We ran DFT-HSE06 on AlCu3Nb2(10-10) [P63/mmc, hexagonal] (8.5 Å film) and found that its workfunction is 3.79 eV.
We ran DFT (LDA) on a neutral oxygen self-interstitial (O(i)) in MoW4O12 [I4/mmm, tetragonal] (34-atom cell, from the pure elements) (remark: doubtful: it includes the strain energy of another functional's geometry) and found that its ΔEf is -1.60 eV.
We ran optB88-vdW on a neutral As-on-Os antisite in LaOs4As12 [Im-3] (34-atom cell, from the pure elements) (remark: doubtful: it includes the strain energy of another functional's geometry) and found that its ΔEf is 2.24 eV.
We ran PBEsol+D3 on Ca2ZnCdP2 [P2/m] (remark: doubtful: it includes the strain energy of another functional's geometry) and found that its formation energy is -0.75 eV atom⁻¹.
When Mo3WS6Te2 [Pm, monoclinic] is calculated with DFT-HSE06, the computed widest band gap in the vicinity of the Fermi level is 1.270 eV and the computed highest occupied to lowest unoccupied eigenvalue gap is 1.270 eV.
When the neutral oxygen vacancy (VO) (next to 1 Ca, 1 Mn and 1 W) in WMnCa2O6 [P21/c, monoclinic] (40-atom cell) is calculated with DFT-r2SCAN (remark: not the ground state), the mean radial shift ⟨Δr⟩ of the defect's first neighbours (negative if inward) is 0.030 Å and the max. displacement of host atoms is 0.207 Å.
When germanium on the phosphorus site (GeP) (site 1 of 2) in In6P2As3Sb [C2, monoclinic] (1 in 6) is calculated with DFT-r2SCAN, the lattice parameter a is 6.110 Å, the unit-cell parameter b is 18.45 Å, the c-axis length is 6.115 Å, the mean distance between the dopant and its 4 nearest neighbours is 2.616 Å and the relative variation of the volume per atom is 0.619 %.
When Co6Mg3AlSi2 [Immm] is calculated with DFT-r2SCAN, the formation energy is -0.19 eV atom⁻¹.
We ran DFT-HSE06 on TiSc2B6(10-10) [P6/mmm, hexagonal] (18.5 Å film) and found that its computed band-gap energy is 0.00 eV.
We ran DFT-r2SCAN on K2LiRhF6 [Fm-3m] and found that its formation energy is -2.70 eV atom⁻¹.
We ran PBEsol+SOC on Sc5P4O [I4] and found that its density of electronic states g(E) within roughly 0.4 eV on either side of the Fermi level is 0.224 states/eV per atom.
We ran DFT (LDA) on RhZrMg(100) [Pnma, orthorhombic] (11.1 Å film) and found that its workfunction is 3.58 eV.
We ran DFT-r2SCAN on ordered Ta0.5Nb0.5C(001) [I41/amd, tetragonal] (8.9 Å film) and found that its surface energy σ is 1.60 J/m².
We ran TM on Ga3InN2As2(11-20) [P3m1, trigonal] (9.1 Å film) and found that its IP is 4.58 eV.
When a neutral Al vacancy in FeAlO4 [I41md] (36-atom cell) is calculated with r²SCAN-L (remark: not the ground state; doubtful: the moment doesn't fit the electron count, so bands are partly filled on this k-mesh), the total spin magnetic moment of the cell is 19.6 μ_B and the largest on-site spin moment is 2.035 μ_B.
When titanium on the zirconium site (TiZr) in CoZrSi [Pnma, orthorhombic] (1 in 8) is calculated with BEEF-vdW, the density of electronic states g(E) within roughly 0.4 eV on either side of the Fermi level is 0.729 states/eV per atom.
We ran DFT-PBEsol on a thin (110)-oriented layer of GaRuMg (about 14 Å thick, with Al for the outermost Ga) and found that its workfunction is 4.30 eV.
We ran MACE-MPA-0 (machine-learned potential) on the (110) surface of TaNbWMo [P4mm] (11.3 Å film) and found that its surface energy σ is 2.75 J/m².
When Mg2SrAs2(10-11) [P-3m1, trigonal] (13.5 Å film) is calculated with HISS, the IP is 4.34 eV.
When SnInSrH [P3m1, trigonal] is calculated with DFT-r2SCAN, the cell volume per atom is 24.8 Å^3/atom.
When the neutral platinum vacancy (VPt) (site 5 of 5) in Al7AgPt5Ru2 [Cm, monoclinic] (45-atom cell, from the pure elements) is calculated with DFT-HSE06 (remark: doubtful: it includes the strain energy of another functional's geometry), the ΔEf is 2.37 eV.
We ran DFT-HSE06 on the (111) surface of Co6BSn2 [Fm-3m] (8.6 Å film) (remark: doubtful) and found that its net spin moment is 1.20 μB per atom.
When scheelite ZrGeO4 is calculated with mBJ, the computed widest band gap in the vicinity of the Fermi level is 5.328 eV and the computed highest occupied to lowest unoccupied eigenvalue gap is 5.328 eV.
When In5Se6 [C2/m, monoclinic] is calculated with DFT-r2SCAN, the density of electronic states g(E) within roughly 0.4 eV on either side of the Fermi level is 0.223 states/eV per atom.
When the (001) surface of LaPtAl [Pnma] (11.7 Å film) is calculated with DFT-r2SCAN (remark: doubtful: it includes the strain energy of another functional's geometry), the surface energy σ is 1.29 J/m².
When ZnAuPdMg(110) [F-43m, cubic] (8.8 Å film) is calculated with DFT-r2SCAN, the mean nearest-neighbor separation is 2.655 Å, the vertical distance between the film's topmost and bottommost nuclei is 6.958 Å and the shortest nearest-neighbor distance is 2.589 Å.
When a neutral Al-on-Hf antisite in HfIr4Al3 [P4/mmm] (32-atom cell, from the pure elements) is calculated with SevenNet-0 (machine-learned potential), the ΔEf is 0.23 eV.
We ran WC on the (10-10) surface of Sr3InO [P63/mmc] (12.6 Å film) and found that its density of electronic states g(E) within roughly 0.2 eV on either side of the Fermi level is 0.770 states/eV per atom.
We ran PBEsol+SOC on Co substituting for Pd in SrPdAs [P63/mmc] (1 in 8) (remark: doubtful) and found that its density of electronic states g(E) within roughly 0.4 eV on either side of the Fermi level is 0.570 states/eV per atom.
We ran DFT-r2SCAN on a neutral germanium-on-platinum antisite defect (GePt) (14-fold site) in CoPtGe [P3m1, trigonal] (36-atom cell) (remark: doubtful: it relaxed to a cell whose proportions differ from the given one's by over 8%) and found that its density of electronic states g(E) within roughly 0.4 eV on either side of the Fermi level is 0.512 states/eV per atom, its spin polarisation in the vicinity of the Fermi level is -26.84 %, its total spin magnetic moment of the cell is 12.1 μ_B and its largest on-site spin moment is 1.819 μ_B.
We ran DFT-r2SCAN on MnPt2Fe [Cmmm, orthorhombic] and found that its net spin moment is 2.05 μB per atom.
When zircon VGdO4 is calculated with DFT-r2SCAN, the largest on-site spin moment is 6.751 μ_B.